Simulation summary

LiCuO2 (space group Pnma) by DFT-HSE06 -> calculated smallest direct gap 2.87 eV
KNbO2 (space group R-3m), (10-17) surface by DFT-r2SCAN (remark: perhaps lowered by a distortion) -> surface energy 0.31 J/m2
triclinic strontium aluminum oxide Sr12Al14O33 (space group P1) by DFT-r2SCAN -> calculated density 3.45 g/cc, E_hull (compound itself excluded from the hull) 13 meV atom⁻¹, atomization energy per atom 6.07 eV per atom
triclinic TlTi6O4N4 (space group P-1) by DFT-r2SCAN -> shear modulus 45 GPa, tensile modulus 121 GPa
orthorhombic ordered Mg0.5Zn0.5AlAsTe (space group Pmc2_1) by DFT-HSE06 -> calculated smallest direct gap 2.25 eV, calculated band gap including spin-orbit coupling 2.05 eV
CaCrO4 (space group I41/amd) by DFT-r2SCAN -> net magnetization 0.00 Bohr magnetons per atom
tetragonal cesium nickel silicide CsNi2Si2 (space group I4/mmm), (001)-oriented surface, non-spin-polarized by DFT-r2SCAN -> surface energy 0.32 J/m2
orthorhombic potassium tin bromide KSnBr3 (space group Pnma) by DFT-HSE06 -> high-frequency dielectric constant ε∞ 4.43, frequency of the softest optical mode at the Brillouin-zone center -53 cm⁻¹, highest zone-centre vibrational frequency including the LO shift 165 cm⁻¹
tetragonal ordered Mg0.8Cd0.2O (space group I4/m) by DFT-HSE06 (remark: or more) -> smallest HSE06-calculated vertical energy difference between the electron band and the next band near the CB edge 3 eV, minimum direct CB1–CB2 splitting near the CBM (HSE06, up to 5 eV) 5.00 eV
cubic intermetallic MgWOsZn (space group F-43m) by DFT-r2SCAN -> mean atomic volume 14.7 Å³ per atom
rhombohedral zirconium niobium carbide ZrNb2C2 (space group R-3m) by DFT-r2SCAN -> shear modulus 133 GPa, tensile modulus 333 GPa
chalcopyrite BeSnAs2 (space group I-42d), (001) surface by DFT-r2SCAN -> surface energy 0.93 J/m2